| Compound | Symmetry | Theory | Density of states effective mass for electrons [m₀] | Conduction band effective density of states Nc at 300 K [per cm³] | Energy difference from the first conduction band to the next with the same spin [eV] | Energy separation to the opposite-spin conduction band minimum [eV] | Effective hole mass [m₀] | mdh* [m₀] |
|---|---|---|---|---|---|---|---|---|
| Nb2Eu2O7 | #12 | r2SCAN | 2.6 | 1.1e+20 | 0.22 | 0.26 | 26 | 13 |